DFT results

HSE06 predicts that Sn substituting for Ga, with F added, near the a-Al2O3/a-InGaZnO4 interface (0.6 angstroms inside the InGaZnO4 (amorphous) from interface 1) (remark: one site in one model; includes a wider rearrangement of the stack; not checked against measurements) has a binding energy of F relative to a free F atom (positive if bound), charge state +1 before and after binding of 0.71 eV and a binding energy of F relative to a free F atom (positive if bound), Fermi level at the VBM of amorphous InGaZnO4 of 2.12 eV.
r2SCAN gives Sn_Ga+F near the a-SiO2/a-InGaZnO4 interface (model 2) (3.9 angstroms inside the InGaZnO4 (amorphous) from interface 1) (remark: one site in one model; not checked against measurements) a binding energy of F relative to a free F atom (positive if bound), Fermi level at the VBM of amorphous InGaZnO4 of 1.94 eV, a dissociation energy for release of a free F atom, EF at midgap of a-InGaZnO4 of 2.70 eV and a dissociation energy for release of a free F atom, EF = E_CBM of a-InGaZnO4 of 3.45 eV.
HISS predicts that a regular Si-Si bond with added F near the interface of Si4O5N2 on Si(001) (1.0 Å from interface 1 on the Si side) (remark: one site in one model; the defect moves or rebonds away from this site; not checked against measurements) has a binding energy of F relative to a free F atom (positive if bound), charge state 0 before and after binding of 4.00 eV and a F binding energy with respect to the isolated atom, Fermi energy at the conduction-band edge of Si (positive if binding is favourable) of 4.01 eV.
HSE06 gives an N vacancy with added F near the interface of Al2O3 on GaN(0001) (1.5 Å into the GaN from its (0001) gallium-face interface with Al2O3 (interface 1)) (remark: one site in one model; the defect moves or rebonds away from this site; includes a wider rearrangement of the stack; not checked against measurements) a binding energy of F relative to a free F atom (positive if bound), charge state +2 before and after binding of 4.51 eV, a binding energy of F relative to a free F atom (positive if bound), charge state +1 before and after binding of 2.83 eV, an Eb vs. free F atom (EF = EV of GaN, positive when bound) of 2.46 eV, an E_bind(F) (isolated-atom reference, exothermic positive, EF at midgap of GaN) of 3.82 eV and a F removal energy referenced to the free atom at EF = Ev + Eg of GaN (positive if bound) of 4.22 eV.
r2SCAN predicts that V_O + F near the interface of a-Al2O3 on bixbyite In2O3(001) (0.1 angstroms inside the Al2O3 (amorphous) from interface 1) (remark: one site in one model; a nearby site is lower; a lower state of another sort isn't counted; a lower structure may be missing; not checked against measurements) has an E_bind referenced to a free F atom (Fermi energy at the VBM of bixbyite-phase In2O3, positive if favorable) of 3.68 eV, a fluorine binding energy referenced to the isolated atom (Fermi energy at the center of the bixbyite In2O3 bandgap, positive if favorable) of 4.51 eV and a BE w.r.t. free F atom (positive = bound, EF at bixbyite In2O3 CB edge) of 5.35 eV.
r2SCAN gives a Si dangling bond (backed by two Si and one O) with added F near the interface of HfO2/SiO2 on Si(001) (model 2) (0.6 Å into the Si from interface 4, the lower (001) face of Si against SiO2) (remark: one site in one model; the site was built around H, so may be tight; a lower structure may be missing; not checked against measurements) a binding energy of F relative to a free F atom (positive if bound), charge state 0 before and after binding of 6.31 eV, a F binding energy with respect to the isolated atom, Fermi energy at the valence-band edge of Si (positive if binding is favourable) of 6.31 eV, an energy gained on binding a free fluorine atom when the Fermi level lies at silicon mid-gap of 6.31 eV and a F binding energy with respect to the isolated atom, Fermi energy at the conduction-band edge of Si (positive if binding is favourable) of 6.31 eV.
HSE06 gives a Si dangling bond with two Si back bonds and one O back bond near the Si(001)/HfO2 interface after F addition (0.6 Å inside the Si from interface 2, where its bottom (001) surface meets HfO2) (remark: one site in one model; the site was built around H, so may be tight; a lower structure may be missing; not checked against measurements) a binding energy of F relative to a free F atom (positive if bound), charge state 0 before and after binding of 6.16 eV, a F binding energy with respect to the isolated atom, Fermi energy at the valence-band edge of Si (positive if binding is favourable) of 5.84 eV, an energy gained on binding a free fluorine atom when the Fermi level lies at silicon mid-gap of 6.16 eV and a F binding energy with respect to the isolated atom, Fermi energy at the conduction-band edge of Si (positive if binding is favourable) of 6.03 eV.
HISS predicts that V_O with added F near the a-HfO2/a-In2O3 interface (5.4 angstroms inside the HfO2 (amorphous) from interface 1) (remark: one site in one model; a nearby site is lower; a lower state of another sort isn't counted; a lower structure may be missing; not checked against measurements) has a binding energy of F relative to a free F atom (positive if bound), Fermi level at the VBM of amorphous In2O3 of 3.29 eV, a dissociation energy for release of a free F atom, EF at midgap of a-In2O3 of 4.77 eV and a dissociation energy for release of a free F atom, EF = E_CBM of a-In2O3 of 6.25 eV.
HISS predicts that V_O with added F near the a-Al2O3/a-InGaZn4O7 interface (0.4 angstroms inside the Al2O3 (amorphous) from interface 2) (remark: one site in one model; not checked against measurements) has a binding energy of F relative to a free F atom (positive if bound), charge state +1 before and after binding of 6.84 eV.
HSE06 predicts that V_O with added F near the a-HfO2/a-InGa3Zn2O8 interface (2.5 angstroms inside the InGa3Zn2O8 (amorphous) from interface 1) (remark: one site in one model; includes a wider rearrangement of the stack; a lower structure may be missing; not checked against measurements) has a binding energy of F relative to a free F atom (positive if bound), Fermi level at the VBM of amorphous InGa3Zn2O8 of 2.14 eV and a dissociation energy for release of a free F atom, EF at midgap of a-InGa3Zn2O8 of 3.57 eV.
HISS predicts that an O vacancy with added F near the interface of Al2O3 on As-terminated In0.5Ga0.5As(001) (1.0 Å into the amorphous Al2O3 from interface 1, the upper As-terminated (001) face of In0.5Ga0.5As against Al2O3) (remark: one site in one model; includes a wider rearrangement of the stack; not checked against measurements) has an Eb vs. free F atom (EF = EV of In0.5Ga0.5As, positive when bound) of 5.25 eV, an E_bind(F) (isolated-atom reference, exothermic positive, EF at midgap of In0.5Ga0.5As) of 4.83 eV and a F removal energy referenced to the free atom at EF = Ev + Eg of In0.5Ga0.5As (positive if bound) of 4.41 eV.
HISS predicts that V_O with added F near the a-HfO2/a-In3GaZn2O8 interface (0.5 angstroms inside the In3GaZn2O8 (amorphous) from interface 2) (remark: one site in one model; the defect moves or rebonds away from this site; a lower structure may be missing; not checked against measurements) has a binding energy of F relative to a free F atom (positive if bound), Fermi level at the VBM of amorphous In3GaZn2O8 of 1.82 eV, a dissociation energy for release of a free F atom, EF at midgap of a-In3GaZn2O8 of 3.42 eV and a dissociation energy for release of a free F atom, EF = E_CBM of a-In3GaZn2O8 of 5.01 eV.
r2SCAN gives a regular Si-Si bond plus added fluorine in the near-interface region of SiO2-covered Si(001) (model 3) (1.6 Å from interface 1 on the Si side) (remark: one site in one model; the passivant doesn't stay bonded at the defect; the defect moves or rebonds away from this site; not checked against measurements) a binding energy of F relative to a free F atom (positive if bound), charge state +1 before and after binding of 5.71 eV, a binding energy of F relative to a free F atom (positive if bound), charge state 0 before and after binding of 4.57 eV, a F binding energy with respect to the isolated atom, Fermi energy at the valence-band edge of Si (positive if binding is favourable) of 4.57 eV, an energy gained on binding a free fluorine atom when the Fermi level lies at silicon mid-gap of 4.57 eV and a F binding energy with respect to the isolated atom, Fermi energy at the conduction-band edge of Si (positive if binding is favourable) of 4.57 eV.
HSE06 predicts that V_O with added F near the a-Al2O3/a-In3GaZn2O8 interface (5.2 angstroms inside the Al2O3 (amorphous) from interface 1) (remark: one site in one model; a nearby site is lower; a lower state of another sort isn't counted; a lower structure may be missing; not checked against measurements) has a binding energy of F relative to a free F atom (positive if bound), Fermi level at the VBM of amorphous In3GaZn2O8 of 3.29 eV, a dissociation energy for release of a free F atom, EF at midgap of a-In3GaZn2O8 of 4.42 eV and a dissociation energy for release of a free F atom, EF = E_CBM of a-In3GaZn2O8 of 5.55 eV.
HISS gives a Si dangling bond (backed by two N and one O) with added F near the interface of Si2N2O on Si(001) (3.4 angstroms inside the Si2N2O (amorphous) from interface 2) (remark: one site in one model; the site was built around H, so may be tight; a lower structure may be missing; not checked against measurements) a binding energy of F relative to a free F atom (positive if bound), charge state 0 before and after binding of 6.04 eV, a F binding energy with respect to the isolated atom, Fermi energy at the valence-band edge of Si (positive if binding is favourable) of 4.05 eV, an energy gained on binding a free fluorine atom when the Fermi level lies at silicon mid-gap of 4.75 eV and a F binding energy with respect to the isolated atom, Fermi energy at the conduction-band edge of Si (positive if binding is favourable) of 5.46 eV.
r2SCAN predicts that a regular C-C bond with added F near the interface of SiO2 on the polar faces of 4H-SiC (model 4) (1.1 Å into the 4H-SiC from its (0001) silicon-face interface with SiO2 (interface 1)) (remark: one site in one model; the defect moves or rebonds away from this site; the passivant doesn't stay bonded at the defect; not checked against measurements) has a binding energy of F relative to a free F atom (positive if bound), charge state +1 before and after binding of 4.55 eV.